First-principles data

compound  system  method  remark  C_Q(¹⁷O) [MHz]
InGaZnO<sub>4</sub> (amorphous)  O atom (bonded to 1 In and 2 Ga; 2.78 Å from the defect) at an O vacancy holding one H (charge -1; as H on metal; the missing O was bonded to 3 In and 1 Zn; nearest metals Zn at 1.7 Å, In at 2.0 Å, In at 2.3 Å, In at 2.3 Å and Zn at 3.0 Å)  HSE06 on r²SCAN geometries  such values missed their lab check; a learned potential made the glass; it may ionize in a larger cell; metals trap two of the electrons, and in HSE06 such forms are almost never as stable as charge +1  4.22